DFT results

## NbSe2(0001) (P6_3/mmc)/InP(110) (F-43m) interface
r2SCAN+rVV10 results
minimum interfacial distance: 2.40 Å
interfacial dipole shift: 0.790 eV